DFT results

Formula	Case	Theory	Remark	O 1s XPS binding energy shift (initial-state approximation) referenced to the mean of all O sites in the defect-free film [eV]	O 1s binding energy shift without final-state effects, relative to the same atom in the absence of the defect [eV]
amorphous InGaZnO₄ quenched at 3 K/ps	O atom (bonded to 1 In, 1 Ga and 2 Zn; 3.15 Å from the defect) at an O vacancy holding one H (charge -1; as H on metal; the missing O was bonded to 2 Ga and 2 Zn; nearest metals Ga at 1.6 Å, Zn at 1.7 Å, Zn at 2.0 Å, Ga at 2.5 Å and Zn at 3.4 Å)	r²SCAN	not checked against measurements; a learned potential made the glass; it may ionize in a larger cell; metals trap two of the electrons, and in HSE06 such forms are almost never as stable as charge +1; without the cell's charged background, about 0.2 eV higher per unit of positive charge; with the core hole its sign may differ	0.07	-0.09
amorphous In-Ga oxide (In:Ga = 1:2)	O atom (bonded to 3 Ga; to 1 In and 2 Ga without the defect; 2.62 Å from the defect) at interstitial H (charge -1; as a hydroxyl; nearest metals Ga at 2.4 Å, Ga at 2.6 Å, In at 2.7 Å, Ga at 2.9 Å and In at 2.9 Å)	r²SCAN	not checked against measurements; a learned potential made the glass; metals trap two of the electrons, and in HSE06 such forms are almost never as stable as charge +1; includes a lasting rearrangement of the glass; without the cell's charged background, about 0.2 eV higher per unit of positive charge; with the core hole its sign may differ	0.06	-0.14